DFT results

Crystal, Space group, Theory, Remark, Cross-section at the first peak of the O K edge by the Bethe-Salpeter equation [Mb]
huntite-type YGa3(BO3)4, -, the Bethe-Salpeter equation for an X-ray absorption spectrum (on r²SCAN's bands), -, 1.82
orthorhombic PbGa2O4, Ama2, the Bethe-Salpeter equation for an X-ray absorption spectrum (on r²SCAN's bands), at one of O's 3 sites, 1.71
ZrMo2O8, C2/c, the Bethe-Salpeter equation for an X-ray absorption spectrum (on r²SCAN's bands), at one of O's 4 sites, 1.21
B2S2O9, C2, the Bethe-Salpeter equation for an X-ray absorption spectrum (on r²SCAN's bands), -, 2.69
YCuW2O8, P2/c, the Bethe-Salpeter equation for an X-ray absorption spectrum (on r²SCAN's bands), at one of O's 4 sites, 2.06
orthorhombic K2SnO3, Pnma, the Bethe-Salpeter equation for an X-ray absorption spectrum (on r²SCAN's bands), at one of O's 2 sites, 1.84
xenotime TmPO4, -, the Bethe-Salpeter equation for an X-ray absorption spectrum (on r²SCAN's bands), -, 2.62
orthorhombic SrPt3O6, Cmmm, the Bethe-Salpeter equation for an X-ray absorption spectrum (on r²SCAN's bands), at one of O's 2 sites, 2.41
rhombohedral TiNb3O6, R-3, the Bethe-Salpeter equation for an X-ray absorption spectrum (on r²SCAN's bands), at one of O's 2 sites, 1.12
Bi3InO7, C2221, the Bethe-Salpeter equation for an X-ray absorption spectrum (on r²SCAN's bands), at one of O's 5 sites, 1.48
trigonal ZrGe2O6, P-31m, the Bethe-Salpeter equation for an X-ray absorption spectrum (on r²SCAN's bands), -, 1.14
cubic BaSrMgWO6, F-43m, the Bethe-Salpeter equation for an X-ray absorption spectrum (on r²SCAN's bands), -, 1.79
Ra2CuO2Cl, R-3m, the Bethe-Salpeter equation for an X-ray absorption spectrum (on r²SCAN's bands), -, 2.04
orthorhombic perovskite ScAlO3, -, the Bethe-Salpeter equation for an X-ray absorption spectrum (on r²SCAN's bands), at one of O's 2 sites, 1.66
orthorhombic RbCuO2, Cmcm, the Bethe-Salpeter equation for an X-ray absorption spectrum (on r²SCAN's bands), -, 3.13
rhombohedral Sr2CuO2Br, R-3m, the Bethe-Salpeter equation for an X-ray absorption spectrum (on r²SCAN's bands), -, 2.17
beta-Zn3(PO4)2, P2_1/c, the Bethe-Salpeter equation for an X-ray absorption spectrum (on r²SCAN's bands), at one of O's 8 sites, 2.65
orthorhombic CsVO3, Pbcm, the Bethe-Salpeter equation for an X-ray absorption spectrum (on r²SCAN's bands), at one of O's 3 sites, 1.87
orthorhombic Ti2Sn3O10, Cmm2, the Bethe-Salpeter equation for an X-ray absorption spectrum (on r²SCAN's bands), at one of O's 10 sites, 0.87
tetragonal BaCu2O2, I4_1/amd, the Bethe-Salpeter equation for an X-ray absorption spectrum (on r²SCAN's bands), -, 2.72
ZrOTe, P4/nmm, the Bethe-Salpeter equation for an X-ray absorption spectrum (on r²SCAN's bands), -, 1.17
Y2ZrO5, C2/c, the Bethe-Salpeter equation for an X-ray absorption spectrum (on r²SCAN's bands), at one of O's 3 sites, 1.68
orthorhombic NbVO5, Pnma, the Bethe-Salpeter equation for an X-ray absorption spectrum (on r²SCAN's bands), at one of O's 4 sites, 1.68
tetragonal TmBi2O4Cl, P4/mmm, the Bethe-Salpeter equation for an X-ray absorption spectrum (on r²SCAN's bands), -, 2.07
BaCaZr2O6, I4mm, the Bethe-Salpeter equation for an X-ray absorption spectrum (on r²SCAN's bands), at one of O's 2 sites, 2.26
TmTaO4, P2/c, the Bethe-Salpeter equation for an X-ray absorption spectrum (on r²SCAN's bands), -, 1.86
monoclinic Sr2Bi2O2Se3, C2/m, the Bethe-Salpeter equation for an X-ray absorption spectrum (on r²SCAN's bands), -, 2.03